Calculated properties

Formula  Symmetry  System  Functional  Remark  Frequency of the lowest phonon-scattering resonance, sharp or broad, determined from scattering phase shifts [THz]
m-HfO2  -  N_{O}, threefold O site, charge +4, 1 unpaired electron(s), N relaxed off-site into an interstitial-plus-vacancy-like configuration  r2SCAN + T-matrix  not checked against measurements; the defect's scattering is probably a little low; a charged defect's resonance can depend on the cell's size; leaves out scattering by the defect's spin or reorientation; the host's anharmonic force constants fit less well than usual  5.1
cubic BN  -  Ta_{B}, net charge +2 e  PBEsol (partly with r2SCAN force constants) + T-matrix  not checked against measurements; the defect's scattering is probably a little low; a charged defect's resonance can depend on the cell's size; from a small supercell, whose images affect the defect strongly  3.7
α-Al2O3  R-3c  Au on Al's site, charge +2  PBEsol (partly with r2SCAN force constants) + T-matrix  not checked against measurements; the defect's scattering is probably a little low; a charged defect's resonance can depend on the cell's size  4.3
β-Si3N4  P63/m  V on Si's site, charge -1, 2 unpaired electrons  HSE06 (partly with r2SCAN force constants) + T-matrix  not checked against measurements; the defect's scattering is probably a little low; a charged defect's resonance can depend on the cell's size; leaves out scattering by the defect's spin or reorientation; this method makes the pure crystal's conductivity far too high  4.9
cubic BP  -  Ti_{i}, net charge: +1, number of unpaired electrons: 3  PBEsol (partly with r2SCAN force constants) + T-matrix  not checked against measurements; leaves out scattering by the defect's spin or reorientation  8.4
C  Fd-3m  interstitial Cl, charge -1  PBEsol (partly with r2SCAN force constants) + T-matrix  not checked against measurements; from a small supercell, whose images affect the defect strongly  7.2
wurtzite zinc monoxide  No. 186  substitutional B impurity at the Zn site, charge state +1  PBEsol (partly with r2SCAN force constants) + T-matrix  not checked against measurements; the defect's scattering is probably a little low; a charged defect's resonance can depend on the cell's size  4.8
zinc blende SiC  -  W_{Si}, uncharged, 2 unpaired e⁻  r2SCAN + T-matrix  not checked against measurements; leaves out scattering by the defect's spin or reorientation  3.3
zinc-blende GeSi  F-43m  S on Ge's site, ordered model, neutral  PBEsol (partly with r2SCAN force constants) + T-matrix  not checked against measurements; rough, as its electronic state depends on the k-points; the real, disordered material conducts heat much less well; the force constants are rough  1.8
ZnInGaO4  R3m  B on Zn's site, ordered model, charge +1  HSE06 (partly with r2SCAN force constants) + T-matrix  not checked against measurements; the defect's scattering is probably a little low; a charged defect's resonance can depend on the cell's size; the real, disordered material conducts heat much less well  2.2
wurtzite GaN  P63mc  interstitial Fe, charge +3, 5 unpaired electrons  r2SCAN + T-matrix  not checked against measurements; the defect's scattering is probably a little low; a charged defect's resonance can depend on the cell's size; leaves out scattering by the defect's spin or reorientation  3.0
wurtzite BeO  P6_3mc  B_{Be}, charge state -1, B relaxed off-center  PBEsol (partly with r2SCAN force constants) + T-matrix  not checked against measurements; the defect's scattering is probably a little low; a charged defect's resonance can depend on the cell's size  5.4
Si-I  -  vanadium on a lattice site, net charge: -1, number of unpaired electrons: 2  PBEsol (partly with r2SCAN force constants) + T-matrix  not checked against measurements; leaves out scattering by the defect's spin or reorientation; from a small supercell, whose images affect the defect strongly  2.6
cassiterite (SnO2)  -  Al_{Sn}, uncharged, spin magnetic moment 1 μB  r2SCAN + T-matrix  not checked against measurements; leaves out scattering by the defect's spin or reorientation; sensitive to a small gap between the defect's levels  2.8
beta-Ga2O3  C2/m  Cr on Ga's site, octahedral Ga site, neutral, 3 unpaired electrons  HSE06 (partly with r2SCAN force constants) + T-matrix  not checked against measurements; leaves out scattering by the defect's spin or reorientation  5.2
wurtzite AlN  P63mc  H on N's site, charge +2  PBEsol (partly with r2SCAN force constants) + T-matrix  not checked against measurements; the defect's scattering is probably a little low; a charged defect's resonance can depend on the cell's size  4.0